Computed values

Formula; Symmetry; Method; Remark; Mixing energy relative to ZrVO4 and TiVO4 in the Pc structure [meV atom⁻¹]
ZrTiV2O8; P1; DFT (LDA); doubtful: it includes the strain energy of another functional's geometry; 33.93